Calculated properties

| Formula | Case | Functional | Remark | Result |
|---|---|---|---|---|
| amorphous SiO2 with 4.1 OH per nm² | reaction O-H* + MoO2Cl2 → O-MoO2Cl* + HCl at a full inhibitor layer of dichlorodimethylsilane (bound by SiMe2Cl2 + H* → SiC2H6Cl* + HCl; 2.8 per nm²), 1.45 nm² cell, gas at 10 Pa | transition-state theory on r²SCAN+rVV10 | not checked against measurements; one patch of a glass that a learned potential made; the slab has a lower form; with estimated vibrations | Arrhenius activation energy of the reaction from the adsorbed state (400 °C) 0.77 eV; log10 of the prefactor of the reaction from the adsorbed state in s⁻¹ (400 °C) 11.8; log10 of the rate constant of the reaction from the adsorbed state in s⁻¹ (400 °C) 6.1; log10 of the reverse rate constant in s⁻¹ (400 °C) 11.3; log10 of the reaction probability per collision (400 °C) -8.1 |
| clean W(110) | reaction SiMe3(NHSiMe3) → C6H18NSi2* + H* (by C-H scission; SiMe3(NHSiMe3) = hexamethyldisilazane), 1.13 nm² cell, gas at 10 Pa | transition-state theory on r²SCAN+rVV10 | this method missed its lab check on sticking probabilities | Arrhenius activation energy of the reaction from the adsorbed state (250 °C) 0.13 eV; log10 of the prefactor of the reaction from the adsorbed state in s⁻¹ (250 °C) 12.4; log10 of the rate constant of the reaction from the adsorbed state in s⁻¹ (250 °C) 11.2; log10 of the reverse rate constant in s⁻¹ (250 °C) -3.9; log10 of the reaction probability per collision (250 °C) 0.0 |
| bare TiN(100) | reaction [C4H9O3P]H* + Ru(EtCp)(dmpd) → [C4H9O3P]Ru(EtCp)* + Hdmpd (Ru(EtCp)(dmpd) = (2,4-dimethylpentadienyl)(ethylcyclopentadienyl)ruthenium) at a full inhibitor layer of butylphosphonic acid (bound by BuPO3H2 → PC4H10O3* + ½ H2; 5.6 per nm²), 1.78 nm² cell, gas at 10 Pa | transition-state theory on rev-vdW-DF2//r²SCAN+rVV10 | not checked against measurements; from a constrained structure, not a true saddle; its electronic state is in doubt; with estimated vibrations | Arrhenius activation energy of the reaction from the adsorbed state (250 °C) 8.87 eV; log10 of the rate constant of the reaction from the adsorbed state in s⁻¹ (250 °C) -71.9 |
| amorphous WO3 with 4.1 OH/nm² (model of the native oxide on W) | reaction MoCl5 → MoCl4* + Cl* at a full inhibitor layer of (dimethylamino)trimethylsilane (bound by SiMe3(NMe2) + H* → SiC3H9* + C2H7N; 2.7 per nm²), 1.46 nm² cell, gas at 10 Pa | transition-state theory on optB88-vdW//r²SCAN+rVV10 | not checked against measurements; a higher saddle may lie on the way; an unconfirmed saddle; one patch of a glass that a learned potential made; with estimated vibrations | Arrhenius activation energy of the reaction from the adsorbed state (400 °C) 1.12 eV; log10 of the rate constant of the reaction from the adsorbed state in s⁻¹ (400 °C) 2.7; log10 of the forward rate per site in s⁻¹, ignoring the reverse reaction (400 °C) -6.0 |
| a-Si3N4 with 4.3 NH2/nm² and 4.3 NH/nm² | reaction Ru(tmm)(CO)3 → Ru(tmm)(CO)2* + CO (Ru(tmm)(CO)3 = tricarbonyl(trimethylenemethane)ruthenium) at a full inhibitor layer of hexafluoroacetylacetone (enol) (bound by Hhfac + NH2* → C5HO2F6* + NH3; 1.7 per nm²), less one molecule per cell,, 1.16 nm² cell, gas at 10 Pa | transition-state theory on HSE06-D3(BJ)//r²SCAN+rVV10 | not checked against measurements; an unconfirmed saddle; its edge-sharing tetrahedra may be unusually reactive; one patch of a glass that a learned potential made; the slab has a lower form; with estimated vibrations | Arrhenius activation energy of the reaction from the adsorbed state (250 °C) 1.89 eV; log10 of the rate constant of the reaction from the adsorbed state in s⁻¹ (250 °C) -4.8; log10 of the reverse rate constant in s⁻¹ (250 °C) 5.4; log10 of the reaction probability per collision (250 °C) -15.5 |
| OH-terminated amorphous Al2O3 (7.2 OH nm⁻²) | reaction O-H* + MoO2Cl2 → O-MoO2Cl* + HCl at a full inhibitor layer of 2,2,6,6-tetramethyl-3,5-heptanedione (enol) (bound by Hthd + OH* → C11H19O2* + H2O; 1.8 per nm²), less one molecule per cell,, 1.11 nm² cell, gas at 10 Pa | transition-state theory on optB88-vdW//r²SCAN+rVV10 | not checked against measurements; one patch of a glass that a learned potential made; the slab has a lower form; with estimated vibrations | Arrhenius activation energy of the reaction from the adsorbed state (400 °C) 0.68 eV; log10 of the rate constant of the reaction from the adsorbed state in s⁻¹ (400 °C) 8.2; log10 of the reverse rate constant in s⁻¹ (400 °C) 10.0; Arrhenius activation energy of desorption of the gaseous product (400 °C) 0.45 eV; log10 of the rate constant of desorption of the gaseous product in s⁻¹ (400 °C) 12.1; log10 of the reaction probability per collision (400 °C) 0.0 |
| clean Ru(0001) | reaction AlMe2(OiPr) → AlMe(OiPr)* + Me* (AlMe2(OiPr) = isopropoxodimethylaluminium) at a full inhibitor layer of acetylacetone (enol) (bound by Hacac → C5H7O2* + ½ H2; 2.5 per nm²), less one molecule per cell,, 1.57 nm² cell, gas at 10 Pa | transition-state theory on optB88-vdW//r²SCAN+rVV10 | not checked against measurements; with estimated vibrations | Arrhenius activation energy of the reaction from the adsorbed state (250 °C) 0.26 eV; log10 of the rate constant of the reaction from the adsorbed state in s⁻¹ (250 °C) 10.6; log10 of the reaction probability per collision (250 °C) 0.0 |
| amorphous HfO2 with 6.7 OH per nm² | reaction OH* + aniline → NHPh* + H2O, 1.19 nm² cell, gas at 10 Pa | transition-state theory on HSE06-D3(BJ)//r²SCAN+rVV10 | r2SCAN+rVV10 missed its lab check on sticking probabilities; one patch of a glass that a learned potential made | Arrhenius activation energy of the reaction from the adsorbed state (250 °C) 0.96 eV; log10 of the rate constant of the reaction from the adsorbed state in s⁻¹ (250 °C) 4.0; log10 of the reverse rate constant in s⁻¹ (250 °C) 12.9; log10 of the reaction probability per collision (250 °C) -2.2 |
| hydroxylated monoclinic ZrO2(-111), with 4.5 bridging OH per nm² | reaction O-H* + HfCp2Cl2 → O-Hf(C5H5)Cl2* + CpH (HfCp2Cl2 = dichlorobis(cyclopentadienyl)hafnium), 1.33 nm² cell, gas at 10 Pa | transition-state theory on r²SCAN+rVV10 | this method missed its lab check on sticking probabilities; a higher saddle may lie on the way; a lower path may exist; includes a rearrangement of the surface; other bonds change too; with estimated vibrations | Arrhenius activation energy of the reaction from the adsorbed state (250 °C) 1.09 eV; log10 of the prefactor of the reaction from the adsorbed state in s⁻¹ (250 °C) 12.3; log10 of the rate constant of the reaction from the adsorbed state in s⁻¹ (250 °C) 1.8 |
| clean Cu(100) | reaction BuSH → SBu* + H* (by S-H scission; BuSH = butanethiol), 1.01 nm² cell, gas at 10 Pa | transition-state theory on r²SCAN+rVV10 | this method missed its lab check on sticking probabilities | Arrhenius activation energy of the reaction from the adsorbed state (250 °C) 0.22 eV; log10 of the prefactor of the reaction from the adsorbed state in s⁻¹ (250 °C) 13.1; log10 of the rate constant of the reaction from the adsorbed state in s⁻¹ (250 °C) 11.0; log10 of the reverse rate constant in s⁻¹ (250 °C) -1.2; log10 of the reaction probability per collision (250 °C) 0.0 |
| AlN(0001), with NH2 on three in four of the top Al atoms and NH3 on the rest | reaction N-H* + SiMe2(NMe2)2 → N-SiMe2(NMe2)* + HNMe2 (SiMe2(NMe2)2 = bis(dimethylamino)dimethylsilane), 1.00 nm² cell, gas at 10 Pa | transition-state theory on r²SCAN+rVV10 | this method missed its lab check on sticking probabilities; the polar slab has an unscreened field | Arrhenius activation energy of the reaction from the adsorbed state (250 °C) 2.52 eV; log10 of the prefactor of the reaction from the adsorbed state in s⁻¹ (250 °C) 8.9; log10 of the rate constant of the reaction from the adsorbed state in s⁻¹ (250 °C) -15.4; log10 of the reaction probability per collision (250 °C) -28.2 |
| 2×1-reconstructed Si(100) with both atoms of each dimer terminated by one Cl apiece | reaction Cl* + PH2(tBu) → PH(tBu)* + HCl (PH2(tBu) = (tert-butyl)phosphine), 1.18 nm² cell, gas at 10 Pa | transition-state theory on HSE06-D3(BJ)//r²SCAN+rVV10 | r2SCAN+rVV10 missed its lab check on sticking probabilities; a higher saddle may lie on the way; the saddle may be that of another motion | Arrhenius activation energy of the reaction from the adsorbed state (250 °C) 0.96 eV; log10 of the rate constant of the reaction from the adsorbed state in s⁻¹ (250 °C) 1.1; log10 of the reverse rate constant in s⁻¹ (250 °C) 6.3; log10 of the reaction probability per collision (250 °C) -12.7 |